1. bare Co(0001), surface Co atom (bonded to 9 Co, and to O of the adsorbate; 0.1 Å above the adsorbate-free surface's top heavy atom; one of 3 alike) beside reacted MoO2Cl2 (split into ClMoO2 (on Co) and Cl (on Co)), coverage 1.19 per nm²: RPBE ΔSCF on r2SCAN+rVV10 geometries (remark: its lab check passed, but had no case like this; its calibration, in a metal, may not carry over; other products may be lower; about the mean of a spin-split line) Co 2p3/2 binding energy (referenced to the Fermi level, calibrated to one measured line) 778.06 eV
2. clean Si-Co-Si trilayer-terminated CoSi<sub>2</sub>(111), surface Co atom (bonded to 7 Si, and to Sn of the adsorbate; 0.3 Å below the adsorbate-free surface's top heavy atom) beside intact adsorbed Sn(NMe2)4, coverage 0.91 × 10¹⁴ cm⁻²: r2SCAN ΔSCF on r2SCAN+rVV10 geometries (remark: its lab check passed, but had no case like this; partly dissociated, with a bond stretched by over 18%; its calibration, in a metal, may not carry over; at best metastable, as a reacted form is lower) Co 2p3/2 binding energy (referenced to the Fermi level, calibrated to one measured line) 778.47 eV